We ran r2SCAN+rVV10 on P21/c-phase ZrO2 with 3.12% of the cation sites taken by Ta and 1.56% of the anion sites taken by N (fully relaxed, single Zr31TaO63N SQS) (remark: not checked against measurements) and found that its direction-averaged optical permittivity is 4.97.
When Zn on Al's site next to interstitial H in α-Al2O3 [R-3c] (charge 0) is calculated with DFT (r2SCAN), the Bader effective charge of an individual O atom at a distance of 3.7 Å from the defect center is -1.68 e, the Bader effective charge of an individual O atom at a distance of 4.8 Å from the defect center is -1.68 e and the Bader effective charge of an individual O atom at a distance of 5.0 Å from the defect center is -1.68 e.